{"formula": "hexagonal Zr5GaSn3", "sg": "P6_3/mcm", "case": "r2SCAN structure", "xc": "HSE06 + Boltzmann transport with a constant relaxation time", "remark": "the same calculation in r2SCAN missed its lab check on Hall coefficients for a constant mean free path; the mean Hall coefficient's sign depends on the scattering that is assumed; may not be converged; so anisotropic that a polycrystal's value can lie far from the mean", "ordinary Hall coefficient for B ∥ a and ωcτ ≪ 1 at 295 K (RH < 0 for electrons) [×10⁻¹⁰ m³/C]": -0.052, "low-field ordinary RH (295 K, H ∥ c) [×10⁻¹⁰ m³/C]": -0.714, "ordinary Hall effect (OHE) coefficient averaged over orientations at 295 K (weak field, negative for electrons) [×10⁻¹⁰ m³/C]": -0.273}
{"formula": "gas-phase reaction Sn(OH)4 → Sn(OH)3 + OH", "xc": "r2SCAN-D4//PBE0-D3(BJ)", "remark": "not checked against measurements", "ΔH_diss(298 K) of the bond [kJ/mol]": 350.7}
{"formula": "substitutional Pb at the Σ5(210)[001] symmetric tilt grain boundary in fcc Cu", "case": "one Pb atom per 0.14 nm² of boundary, pulled along its normal at 0 K with the lateral lattice held, 30-site bicrystal 3.6 Å across at its narrowest with boundaries 12 Å apart", "xc": "DFT (PBEsol)", "remark": "not checked against measurements", "change in ideal tensile strength relative to the clean grain boundary [%]": -51.1}
{"formula": "a single Ir adatom on bare InP(110)", "xc": "DFT (PBEsol)", "remark": "the same calculation in r2SCAN+rVV10 missed its lab check on barriers; the adatom is metastable, as it's lower once it enters or rearranges the surface; it may sink or react before it hops; it lies within the top layers, so is no ordinary adatom", "lowest hopping diffusion barrier [eV]": 0.606, "surface migration energy by the hopping mechanism, second easiest direction [eV]": 2.063}
{"formula": "bare C54 TiSi2(001) surface", "case": "trichloro(cyclopentadienyl)hafnium adsorbed, 1.57 nm² cell", "xc": "transition-state theory on optB88-vdW//r2SCAN+rVV10", "remark": "not checked against measurements; includes a rearrangement of the surface; the slab has a lower form", "Arrhenius desorption activation energy of the intact molecule at 250 °C [eV]": 2.74, "lg(k_des/s⁻¹), molecular desorption, T = 150 °C": -13.3, "lg(k_des/s⁻¹), molecular desorption, T = 250 °C": -7.1, "lg(k_des/s⁻¹), molecular desorption, T = 350 °C": -2.8, "lg(k_des/s⁻¹), molecular desorption, T = 450 °C": 0.2}
{"formula": "polar dissociation of an isolated W(C6H6)(CO)3 molecule to W(CO)3⁻ and C6H6⁺ by electron impact", "xc": "B2GP-PLYP-D3(BJ)//ωB97X-D3(BJ)", "remark": "not checked against measurements", "thermochemical onset at 0 K [eV]": 10.84}
{"formula": "amorphous HfO2 with 6.7 OH per nm²", "case": "reaction O-H* + HfCp(NMe2)3 → O-Hf(C5H5)(NMe2)2* + HNMe2 (HfCp(NMe2)3 = (cyclopentadienyl)tris(dimethylamido)hafnium) at a full inhibitor layer of 3-hexyne (bound by hexyne + H* → C6H11*; 2.5 per nm²), less one molecule per cell,, 1.19 nm² cell, gas at 10 Pa", "xc": "transition-state theory on HSE06-D3(BJ)//r2SCAN+rVV10", "remark": "not checked against measurements; a spectator ligand has slipped on or left its metal; one patch of a glass that a learned potential made; with estimated vibrations", "log10(k_rev/s⁻¹) at 250 °C": 12.7}
{"formula": "amorphous In-Ga-Zn-O (In:Ga:Zn = 3:1:2)", "case": "O atom (of a hydroxyl; neighbours In at 2.15 Å (which has 6 O), In at 2.17 Å (6 O), Zn at 2.25 Å (5 O); H at 0.970 Å; 0.97 Å from the defect) at interstitial H (charge -1; as a hydroxyl; nearest metals In at 2.6 Å, In at 2.6 Å, Ga at 2.7 Å, Zn at 2.8 Å and In at 3.1 Å)", "xc": "r2SCAN meta-GGA", "remark": "not checked against measurements; a learned potential made the glass; it may ionize in a larger cell; metals trap two of the electrons, and in HSE06 such forms are almost never as stable as charge +1; without the cell's charged background, about 0.2 eV higher per unit of positive charge; with the core hole its sign may differ", "initial-state O 1s core-level binding energy shift relative to the O average in the defect-free film [eV]": 0.77, "initial-state ΔBE(O 1s) vs. the same atom without the defect [eV]": 0.67}
{"formula": "an isolated pair of neutral Lu and Pt atoms", "case": "lowest electronic state found, classical scattering by the repulsive part of the potential, Pt striking Lu at rest, by laboratory energy", "xc": "scalar-relativistic r2SCAN", "remark": "not checked against measurements", "Sn(E = 211 eV) [eV Å²]": 539, "Sn(E = 634 eV) [eV Å²]": 1110, "Sn(E = 2115 eV) [eV Å²]": 2250, "Sn(E = 6345 eV) [eV Å²]": 4020}
{"formula": "2H-phase MoSe2 (P63/mmc) with 1.56% Br-for-Se substitution (dopant concentration 5.0×10²⁰ cm⁻³)", "case": "bulk layered crystal, periodic array of neutral dopants, at the undoped r2SCAN+rVV10 lattice, no spin-orbit coupling", "xc": "r2SCAN on r2SCAN+rVV10 geometries", "remark": "not checked against measurements", "energy of the conduction valley at 0.25 of the way from K to H relative to the band edge (undoped host) [eV]": 0.179, "change on doping in the energy of the conduction valley at 0.25 of the way from K to H relative to the band edge [eV]": 0.083, "depth of the valence valley at K below the valence band edge (undoped host) [eV]": 0.323, "change on doping in the depth of the valence valley at K below the valence band edge [eV]": -0.009}
{"formula": "amorphous In-Ga-Zn-O (In:Ga:Zn = 1:3:2)", "case": "Ga atom (bonded to 5 O; to 4 O without the defect; 3.46 Å from the defect) at an O vacancy (charge +2; the missing O was bonded to 1 In and 2 Ga; nearest metals Ga at 2.2 Å, In at 2.6 Å, Ga at 3.0 Å, Zn at 3.4 Å and In at 3.5 Å)", "xc": "LAK on r2SCAN geometries", "remark": "such values missed their lab check; a learned potential made the glass; includes a lasting rearrangement of the glass", "⁷¹Ga C_Q [MHz]": 12.5}
{"formula": "gas-phase reaction CH3CH2OH + Si(NH2)(OSiH3)3 → NH3 + Si(OSiH3)3(OCH2CH3)", "case": "second reactant: a molecular model of an amino group on oxide; surface modeled: silicon oxynitride", "xc": "PW6B95-D3(BJ)//ωB97X-D3(BJ)", "remark": "not checked against measurements", "activation enthalpy at 298 K relative to the separated reactants on the singlet surface [kJ/mol]": 56.6}
{"formula": "TiN(111), with a full layer of O in the places of the next N, and H on one O in three", "case": "reaction O-H* + MoCl5 → O-MoCl4* + HCl at a full inhibitor layer of trimethoxy(propyl)silane (bound by Si(nPr)(OMe)3 + H* → SiC5H13O2* + CH4O; 1.8 per nm²), less one molecule per cell,, 1.62 nm² cell, gas at 10 Pa", "xc": "transition-state theory on r2SCAN+rVV10", "remark": "not checked against measurements; each molecule is taken to wait as the bound ion; the adsorbed precursor is ionized, so this holds only at about one per cell; with estimated vibrations", "log₁₀ of the net reaction rate per surface site (s⁻¹) at 250 °C, side reactions ignored": 2.9, "log₁₀ of the net reaction rate per surface site (s⁻¹) at 400 °C, side reactions ignored": 4.1, "log₁₀ of the net reaction rate per surface site (s⁻¹) at 550 °C, side reactions ignored": 4.0}
{"formula": "diamond cubic silicon", "sg": "Fd-3m", "case": "As–N complex (As_Si–N_Si), charge 0, C3v symmetry", "xc": "PBEsol at r2SCAN's lattice", "average N–Si bond length (3 bonds of the defect N, 64-site supercell, single k-point) [Å]": 1.837}
{"formula": "V_O + N near the interface of a-Al2O3 on a-InGaZnO4", "case": "1.5 Å into the amorphous InGaZnO4 from interface 1", "xc": "HSE06 hybrid DFT", "remark": "one site in one model; this method missed its lab check", "isotropic HFCC (14N) of the atom with the largest spin population, charge state +3 [MHz]": 22.9}
{"formula": "α-cristobalite SiO2(101) with 4.9 single silanols per nm²", "case": "O atom (in C9H17HfN2O3; bonded to H and O; donating an H bond to O) of the adsorbed product of the step O-Hf(C5H5)(NMe2)2* + O3 → O-Hf(C5H5)(NMe2)(NMeCH2-OOOH)* (earlier: HfCp(NMe2)3 binds at O-H and loses NMe2 as HNMe2), coverage 0.61 per nm²", "xc": "HSE06 ΔSCF on r2SCAN+rVV10 geometries", "remark": "not checked against measurements; the product may have lower forms; less sure, as electrons probably drifted into a level that the hole pulls down", "BE(O 1s) − BE(O 1s, O bonded to O in O3 gas) [eV]": -2.51}
{"formula": "Ti vacancy in a stack of monoclinic HfO2(001) between Ti3AlC(001) electrodes", "case": "in the electrode's outer plane at interface 1, at a site bonded to 4 Al + 1 C + 1 O, 7.5×10¹³ per cm²", "xc": "LAK", "remark": "one site in one model; includes another atom's leaving its site; another form of the defect shifts it differently; only its sign was checked against measurements", "Δφbn (positive if EWF rises) [eV]": 0.02}
{"formula": "the aqueous conversion of [Y(HO2)(H2O)6]²⁺ (distorted dodecahedral, singlet, ligand bound by 1 O and 1 OH, protonated at coordinated O) to [Y(HO2)(H2O)8]²⁺ (capped square antiprismatic, singlet, ligand bound by 1 O, protonated at O)", "case": "balanced by liquid water; ligand, in any protonation state: peroxide", "xc": "r2SCAN-D4/SMD//B3LYP-D4 with no outer waters", "remark": "not checked against measurements", "standard ΔG at 25 °C [kJ/mol]": 33.3}
{"formula": "polar orthorhombic (Pca21) ZrO2 with Ce on 12.5% of the cation sites, with the dopants filling adjacent cation planes in turn, normal to the polar phase's b axis", "case": "stress-free, Zr28Ce4O64 cell, uniform polarization reversal with oxygen crossing the cation planes, through Pbcm", "xc": "HSE06 on r2SCAN+rVV10 geometries", "remark": "not checked against measurements", "energy barrier for polarization reversal [meV per formula unit]": 164.0}
{"formula": "an isolated pair of neutral Mn and Mo atoms", "case": "lowest electronic state found, head-on collision, by centre-of-mass energy", "xc": "scalar-relativistic r2SCAN", "remark": "not checked against measurements", "classical turning point at 1000 eV [Å]": 0.593, "classical turning point at 3000 eV [Å]": 0.4119}
{"formula": "t-Hf0.5Zr0.5O2:Ba (P42/nmc) with 3.12% Ba on the cation sublattice and 1.56% charge-compensating V_O on the O sublattice", "case": "clamped to the polar phase's (111) plane at +2% biaxial strain, in its own lowest orientation, one quasi-random Zr16Hf15BaO63 cell", "xc": "r2SCAN+rVV10", "remark": "not checked against measurements; the tetragonal cell is distorted, and is tetragonal only on average", "shortest cell edge in the pseudocubic setting [Å]": 5.136, "bpc (apc ≤ bpc ≤ cpc) [Å]": 5.169, "length of the longest pseudocubic cell edge [Å]": 5.191}
{"formula": "cubic magnesium oxide", "sg": "Fm-3m", "case": "Pd substitutional on Mg (Pd_Mg)", "xc": "r2SCAN with HSE06 band edges", "remark": "less sure for a partly filled d or f shell; the host's gap may be too narrow", "transition level ε(+2/+1) measured from the VBM [eV]": 1.91, "transition level ε(+2/+1) measured down from the CBM [eV]": 4.63, "transition level ε(+1/0) measured from the VBM [eV]": 2.43, "transition level ε(+1/0) measured down from the CBM [eV]": 4.11, "transition level ε(0/-1) measured from the VBM [eV]": 4.53, "transition level ε(0/-1) measured down from the CBM [eV]": 2.01}
{"formula": "non-crystalline In-Zn oxide of metal composition In:Zn = 1:2", "case": "O atom (bonded to 1 In and 3 Zn; 3.52 Å from the defect) at interstitial H (charge -1; as a hydroxyl; nearest metals Zn at 2.5 Å, Zn at 2.5 Å, Zn at 2.7 Å, In at 2.9 Å and Zn at 3.1 Å)", "xc": "r2SCAN meta-GGA", "remark": "not checked against measurements; a learned potential made the glass; it may ionize in a larger cell; metals trap two of the electrons, and in HSE06 such forms are almost never as stable as charge +1; includes a lasting rearrangement of the glass; without the cell's charged background, about 0.2 eV higher per unit of positive charge; with the core hole its sign may differ", "initial-state O 1s core-level binding energy shift relative to the O average in the defect-free film [eV]": 0.04, "initial-state ΔBE(O 1s) vs. the same atom without the defect [eV]": 0.14}
{"formula": "Al0.25Ga0.75N grown pseudomorphically on GaN(0001)", "case": "Al atom (bonded to 4 N at 1.90 to 1.91 Å; 3.4 Å from the defect's centre; 1.0 Å into the Al0.25Ga0.75N from the interface at the N face (000-1) of GaN) at interstitial H (charge +1; 0.2 Å into the GaN from the interface at the N face (000-1) of GaN) in a stack", "xc": "HSE06 ΔSCF", "remark": "atoms' shifts narrowly missed their lab check; one small model of the interface; the alloy is an ordered stand-in; the frozen core made Al's shifts 12% off in test molecules", "ΔEB(Al 2p) relative to the same atom in the defect-free system [eV]": 0.39}
{"formula": "beta-silicon nitride", "sg": "P6_3/m", "case": "H interstitial (H_i), charge -1, no free-carrier scattering, 1e20 defects/cm³, averaged over directions", "xc": "PBEsol (partly with r2SCAN force constants) + T-matrix and Boltzmann transport", "remark": "the same calculation in r2SCAN missed its lab check on dopants that give free carriers; the defect's scattering is probably a little low; this method makes the pure crystal's conductivity far too high", "lattice thermal conductivity at 300 K with defect scattering from force-constant changes only (defect mass neglected) [W/(m K)]": 113}
{"formula": "the aqueous equilibrium [Mn(H2O)6]³⁺ + Cl⁻ ⇌ [MnCl(H2O)5]²⁺ + H2O", "xc": "ωB97M-V/SMD//B3LYP-D4 with no outer waters", "remark": "this method missed its lab check; the method's mean absolute error on like measurements is 8.1 log units", "log10 of the association constant at 25 °C": 16.2, "standard reaction Gibbs energy at 25 °C [kJ/mol]": -92.5}
{"formula": "amorphous In-Ga oxide (In:Ga = 1:2)", "case": "O atom (bonded to 2 In and 1 Ga; to 2 In and 2 Ga without the defect; 3.64 Å from the defect) at an O vacancy (charge 0; the missing O was bonded to 2 In and 1 Ga; nearest metals Ga at 1.6 Å, In at 1.9 Å, In at 2.4 Å, Ga at 3.0 Å and Ga at 3.4 Å)", "xc": "r2SCAN meta-GGA", "remark": "not checked against measurements; a learned potential made the glass; with the core hole its sign may differ", "initial-state O 1s core-level binding energy shift relative to the O average in the defect-free film [eV]": -0.71, "initial-state ΔBE(O 1s) vs. the same atom without the defect [eV]": -0.20}
{"formula": "the reaction Al(iPr-amd)(CH3)2* → Al(CH3)2* + iPr-amd* on Al/Ni-terminated NiAl(110)", "case": "iPr-amd: N,N'-diisopropylacetamidinate", "xc": "rev-vdW-DF2", "Al-N bond length in the transition state (breaking bond) [Å]": 2.84, "ν‡ (magnitude of the imaginary frequency, fixed slab) [cm⁻¹]": 68, "Bader charge on the adsorbate in the transition state (net) [e]": -0.40, "change in forward activation energy on including zero-point energy [eV]": 0.01}
{"formula": "H3PO4-assisted hydrolysis of the Si–N bond in SiH2(NH2)-NHSiH3 (a cluster model of H-rich nitride or polysilazane) in aqueous solution", "case": "3 further explicit waters, etchant at 1 mol/L, associative path", "xc": "ωB97M-V/SMD//B3LYP-D4", "remark": "this method missed its lab check", "G_rel of the reactant complex (RC) at 25 °C, with the infinitely separated reactants set to zero [kJ/mol]": 4.4, "first transition-state free energy referenced to the reactants at infinite separation (silicon–oxygen bond formation, 25 °C) [kJ/mol]": 9.2, "Gibbs free energy of the first intermediate (adduct) relative to the separated reactants at 25 °C [kJ/mol]": -29.3, "relative Gibbs energy of TS2 (2 H transfers, 25 °C, separated reactants = 0) [kJ/mol]": 5.0, "ΔG(separated reactants → adduct Int2) at 25 °C [kJ/mol]": -37.6, "Gibbs energy of the third activated complex (Si-O bond forming) minus the summed Gibbs energies of the individual reactants at 25 °C [kJ/mol]": -9.9}
{"formula": "hydrogenated amorphous SiC with 42 atomic percent hydrogen (simulated as Si40C44H60)", "case": "reaction Si-Si + NH3 → Si-NH2 + H-Si of one molecule with one Si-Si bond, at one 2.39 Å bond picked for a low product, with the attacked Si bonded to 1 H, 2 C and 1 Si, and the leaving Si to 2 C and 2 Si at angles of 95°, 115° and 130° to the bond, at the transition state", "xc": "r2SCAN+rVV10", "remark": "the glass is a bond-switching model; other bonds change too", "imaginary frequency (rest of the glass fixed) [cm⁻¹]": 1372, "Si···Si separation between the attacked centre and the departing atom [Å]": 2.64, "Si–N distance (attacked atom to the molecule's N) [Å]": 1.87, "N(molecule)–H(transferred) distance [Å]": 1.49, "distance of the transferred hydrogen atom from the leaving silicon atom [Å]": 1.96}
{"formula": "zinc-blende AlAs", "sg": "F-43m", "case": "Hf on Al's site, charge +1, no free-carrier scattering, 1e20 defects/cm³", "xc": "HSE06 (partly with r2SCAN force constants) + T-matrix and Boltzmann transport", "remark": "the same calculation in r2SCAN missed its lab check on dopants that give free carriers; the defect's scattering is probably a little low", "phonon thermal conductivity at 300 K with defect-induced force-constant changes but no mass difference [W/(m K)]": 44.1}
{"formula": "low-density non-crystalline InGaZnO4 (mass density 5.53 g/cm³)", "case": "Ga atom (bonded to 4 O; 3.93 Å from the defect) at an O vacancy (charge +2; the missing O was bonded to 1 In, 1 Ga and 1 Zn; nearest metals Zn at 2.4 Å, In at 2.5 Å, Ga at 2.7 Å, Zn at 3.0 Å and In at 3.2 Å)", "xc": "r2SCAN meta-GGA", "remark": "not checked against measurements; a learned potential made the glass; without the cell's charged background, about 0.2 eV higher per unit of positive charge; with the core hole its sign may differ", "initial-state Ga 1s core-level binding energy shift relative to the Ga average in the defect-free film [eV]": 0.56, "initial-state ΔBE(Ga 1s) vs. the same atom without the defect [eV]": 0.42}